Compound  Symmetry  Case  Functional  Remark  Result
hexagonal gallium nitride  -  In_Ga–Mn_Ga pair, charge +1, spin 3/2, about C1 symmetry, nucleus: In with 4 N at 2.09 to 2.16 Å, part of the defect, 3.21 Å from the atom with the most spin  hybrid DFT (HSE06)  the isotropic part lacks core polarization  A(¹¹⁵In) principal value (smallest in magnitude) 31.3 MHz; principal ¹¹⁵In hyperfine coupling constant of intermediate magnitude 31.6 MHz; ¹¹⁵In HFC tensor principal value of greatest magnitude 35.0 MHz
CdTe (F-43m) with Na replacing 6.25% of the Cd atoms (9.0×10²⁰ cm⁻³)  -  ordered neutral dopants, r2SCAN+rVV10 lattice parameters of the pristine host, spin-orbit coupling neglected  LAK on r²SCAN geometries  the same calculation in HSE06 missed its lab check  calculated doping-induced change in the separation of the host-like conduction and valence band edges 0.117 eV
NiSi  Pnma  free-standing 3 nm thick (010) film, 18 atomic layers, with 3.5 N atoms/nm² adsorbed in an ordered layer on the top face  RPBE on rescaled r²SCAN geometries  -  Fermi-level DOS normalized per conductor atom 0.284 states/(eV atom)
hydroxylated monoclinic HfO2(-111), with 2.3 terminal OH and 2.3 bridging OH per nm²  -  surface Hf atom (bonded to 6 O, and to O of the adsorbate; 1.5 Å below the adsorbate-free surface's top heavy atom) beside the adsorbed product of the step O-HfBr3* + H2O → O-HfBr2(OH)* + HBr (earlier: HfBr4 binds at O-H and loses Br as HBr), coverage 0.76 per nm²  HSE06 ΔSCF on r²SCAN+rVV10 geometries  its lab check passed, but had no case like this; the product may have lower forms; less sure for a transition metal in a compound  Hf 4f7/2 binding energy shift relative to the substrate peak 0.18 eV
the reactant complex of the gas-phase protolysis IrF6 + CH3C(O)OH → Ir(CH3C(O)O)F5 + HF  -  quartet  ωB97X-D3(BJ)  -  H–F separation for the bond created by the reaction 1.20 Å; MBO of the H–F bond that forms in the reaction 0.43
Si-Si bond-cleavage reaction of SiH2(NH2)-SiH3 with HF2⁻ in aqueous medium (Si-rich silicon nitride cluster model)  -  microsolvated by 3 extra waters, 1 mol/L etchant, associative route  ωB97M-V/SMD//B3LYP-D4  this method missed its lab check  gas-phase electronic energy term in the Gibbs free energy barrier ΔG‡ at 25 °C -5.8 kJ/mol; implicit solvation contribution to the free energy barrier at 25 °C -28.3 kJ/mol; ΔZPVE term in ΔG‡ (25 °C) 21.2 kJ/mol; thermal enthalpy contribution to ΔG‡ at 25 °C -2.3 kJ/mol; -TΔS term in the Gibbs free energy barrier at 25 °C 55.3 kJ/mol
amorphous indium gallium zinc oxide with an atomic ratio of In:Ga:Zn = 1:1:2  -  metal atom (of those within 4 Å) whose 1s level changes most at an O vacancy (charge +2)  HSE06 ΔSCF on r²SCAN geometries  not checked against measurements; a learned potential made the glass; without the cell's charged background, about 0.2 eV higher per unit of positive charge; some sites aren't minima in HSE06; most sites include a lasting rearrangement of the glass  Ga 2p binding energy minus its mean value in the defect-free film (averaged over 6 Ga sites) 0.59 eV; lowest Ga 2p chemical shift from the mean gallium binding energy in the defect-free film (6 sites where the atom is gallium) 0.29 eV; highest gallium 2p binding-energy shift among the 6 sites occupied by gallium, with that element's mean in the defect-free film taken as zero 1.15 eV
SiO2 on the polar faces of 4H-SiC (model 4)  -  added O atom (bonded to 1 H at 0.96 Å and 1 C at 1.40 Å with an angle of 110°; 0.5 Å into the amorphous SiO2 from the interface at the Si face (0001) of 4H-SiC) at a regular C-C bond with added O (charge 0; 0.5 Å into the 4H-SiC from the interface at the Si face (0001) of 4H-SiC) in a stack  HSE06 ΔSCF  atoms' shifts narrowly missed their lab check; one small model of the interface; a bond of the stack has broken; the named bond stays whole, and another breaks  O 1s chemical shift from the average binding energy in the bulk-like region of the amorphous SiO2 in the absence of the defect -0.37 eV
amorphous Ga-Zn oxide (Ga:Zn = 2:1)  -  O atom (bonded to 2 Ga and 1 Zn; 3.02 Å from the defect) at an O vacancy with one H 3.4 Å away (charge +1; as H on metal; the missing O was bonded to 2 Ga and 1 Zn; the metals nearest to the vacant site are Ga at 1.7 Å, Ga at 2.0 Å, Zn at 2.1 Å, Ga at 3.3 Å and Zn at 3.4 Å)  HSE06 on r²SCAN geometries  such values missed their lab check; a learned potential made the glass  ¹⁷O NMR quadrupolar coupling parameter C_Q 4.70 MHz
O-adsorbed Ag(100) (θ = 9.0 O/nm², initially adsorbate-free surface)  -  removal of one surface atom as AgO(g), 1.33 nm² surface cell  r²SCAN+rVV10  not checked against measurements; a rebuilt layer, which a real surface needn't reach; an upper bound  minimum removal energy over the sites sampled, any ligands coming from the surface 5.34 eV
ferroelectric lithium tantalate  -  Ni_Li  hybrid DFT (HSE06)  -  distance between Ni and its nearest neighbor O in the +3 charge state 1.85 Å; Ni displacement from the ideal lattice site, charge state +3 0.36 Å; distance between Ni and its nearest neighbor O in the +2 charge state 1.89 Å; Ni displacement from the ideal lattice site, charge state +2 0.30 Å; distance between Ni and its nearest neighbor O in the +1 charge state 2.06 Å; Ni displacement from the ideal lattice site, charge state +1 0.20 Å
O-covered Ir(111) (0.25 ML, fcc sites, 2×2)  -  Cl atom (bonded to Nb; Cl-Nb 2.28 Å; one of 2 alike) of intact adsorbed NbCl5, coverage = 0.98/nm2  PBEsol ΔSCF on r²SCAN+rVV10 geometries  not checked against measurements; partly dissociated, with a bond stretched by over 18%; at best metastable, as a reacted form is lower; a bond of the surface opens  ΔEB(Cl 2p3/2) + Φ(adsorbate-free surface), relative to the average over 5 Cl bonded to Nb in gaseous NbCl5 -2.11 eV
BAs (F-43m) with a substitutional zinc concentration of 1.1×10²¹ cm⁻³ (3.12% of the boron sublattice)  -  periodically repeated neutral dopants, lattice constants fixed at the undoped r2SCAN values, no SOC  TASK on r²SCAN geometries  not checked against measurements  calculated undoped band-gap energy Eg0 1.579 eV
gaseous ScOCl  -  name: chlorooxoscandium  binary-encounter-Bethe (BEB) theory on G0W0 levels//ωB97X-D3(BJ)  not checked against measurements  total ionization cross section at an incident electron energy of 12 eV 0.468 Å²; total ionization cross section at an incident electron energy of 15 eV 2.06 Å²; total ionization cross section at an incident electron energy of 20 eV 4.21 Å²; total ionization cross section at an incident electron energy of 30 eV 6.84 Å²; total ionization cross section at an incident electron energy of 50 eV 8.94 Å²; total ionization cross section at an incident electron energy of 70 eV 9.43 Å²
Zn2SnO4 (P4122) with F on 3.12% of the O sites (1.5×10²¹ cm⁻³)  -  periodic array of neutral dopants, site beside 3 Zn and 1 Sn, at the undoped r2SCAN lattice, site symmetry 1, no spin-orbit coupling  DFT (r2SCAN)  not checked against measurements; another form is close in energy, and other methods may prefer it  Fermi level position above the conduction band edge of the undoped host in the rigid-band approximation (RBA) at the same electron count 1.380 eV; rigid-band density of states at the Fermi level of the undoped host at the same electron concentration 2.2e+21 per eV per cm³
amorphous indium gallium zinc oxide with an atomic ratio of In:Ga:Zn = 2:1:2  -  O atom (bonded to 3 In and 1 Zn; 3.94 Å from the defect) at interstitial H (charge +1; as a hydroxyl; nearest metals In at 2.5 Å, In at 2.5 Å, In at 2.7 Å, Zn at 3.0 Å and In at 3.3 Å)  DFT (r2SCAN)  not checked against measurements; a learned potential made the glass; without the cell's charged background, about 0.2 eV higher per unit of positive charge; with the core hole its sign may differ  initial-state O 1s core-level shift (CLS) from the mean O binding energy in the defect-free film 0.38 eV; initial-state ΔBE(O 1s) vs. the same atom without the defect 0.22 eV